We ran hybrid DFT (HSE06) on Tl6UO12 [R-3] (temperature: 300) and found that its largest principal value of the lattice thermal conductivity tensor at 300 K (HSE06, phonon BTE) is 1.97 W m⁻¹ K⁻¹, its direction-averaged LTC in the isotopically pure limit at 300 K (phonon BTE at the HSE06 level) is 1.77 W m⁻¹ K⁻¹, its HSE06-BTE ratio of four-phonon to total scattering for heat-conducting modes at T = 300 K is 11.0 %, its HSE06 BTE mean free path Λ_50 at 50% thermal conductivity accumulation at 300 K is 4.4 nm, its lattice thermal conductivity along the a axis at 300 K from the Boltzmann transport equation with HSE06 is 1.67 W m⁻¹ K⁻¹ and its κ_L along b at 300 K (BTE, HSE06) is 1.67 W m⁻¹ K⁻¹.
We ran hybrid DFT (HSE06) on 2H-LiNbSe2 (temperature: 300) and found that its largest principal value of the lattice thermal conductivity tensor at 300 K (HSE06, phonon BTE) is 12.71 W m⁻¹ K⁻¹, its direction-averaged LTC in the isotopically pure limit at 300 K (phonon BTE at the HSE06 level) is 9.84 W m⁻¹ K⁻¹, its HSE06-BTE ratio of four-phonon to total scattering for heat-conducting modes at T = 300 K is 7.9 %, its HSE06 BTE mean free path Λ_50 at 50% thermal conductivity accumulation at 300 K is 27.4 nm, its lattice thermal conductivity along the a axis at 300 K from the Boltzmann transport equation with HSE06 is 12.71 W m⁻¹ K⁻¹ and its κ_L along b at 300 K (BTE, HSE06) is 12.71 W m⁻¹ K⁻¹.
When Ge2Se [Cmmm] (temperature: 300) is calculated with hybrid DFT (HSE06) (remark: k-mesh untested), the largest principal value of the lattice thermal conductivity tensor at 300 K (HSE06, phonon BTE) is 14.92 W m⁻¹ K⁻¹, the direction-averaged LTC in the isotopically pure limit at 300 K (phonon BTE at the HSE06 level) is 8.62 W m⁻¹ K⁻¹, the lattice thermal conductivity along the a axis at 300 K from the Boltzmann transport equation with HSE06 is 3.72 W m⁻¹ K⁻¹, the κ_L along b at 300 K (BTE, HSE06) is 14.92 W m⁻¹ K⁻¹ and the κ_L,c (300 K, BTE, HSE06) is 5.66 W m⁻¹ K⁻¹.
When ZrSnO4 (zirconium tin oxide) [Cmmm] (temperature: 300) is calculated with hybrid DFT (HSE06), the largest principal value of the lattice thermal conductivity tensor at 300 K (HSE06, phonon BTE) is 40.74 W m⁻¹ K⁻¹, the direction-averaged LTC in the isotopically pure limit at 300 K (phonon BTE at the HSE06 level) is 31.05 W m⁻¹ K⁻¹, the HSE06-BTE ratio of four-phonon to total scattering for heat-conducting modes at T = 300 K is 3.5 %, the HSE06 BTE mean free path Λ_50 at 50% thermal conductivity accumulation at 300 K is 63.4 nm, the lattice thermal conductivity along the a axis at 300 K from the Boltzmann transport equation with HSE06 is 25.52 W m⁻¹ K⁻¹ and the κ_L along b at 300 K (BTE, HSE06) is 24.22 W m⁻¹ K⁻¹.